Calculated properties

[RPBE//r2SCAN+rVV10] hydroxylated monoclinic ZrO2(-111), with 2.3 terminal OH, 2.3 bridging OH and 2.3 H2O per nm², reaction O-H* + GaMe3 → O-GaMe2* + CH4 (first ligand exchange), cell cross-section 1.33 nm² parallel to the surface (remark: not checked against measurements; other bonds change too): adsorption energy before reaction (negative if bound) = 0.27 eV
[HSE06] P-doped wurtzite AlN (8.33% anion substitution), fully relaxed Al48P4N44 supercell, single-domain (remark: not checked against measurements): piezoelectric constant e33 = 1.54 C/m², piezoelectric constant e31 = -0.50 C/m², piezoelectric constant e15 = -0.29 C/m², piezoelectric constant e31,f of a clamped film = -0.93 C/m²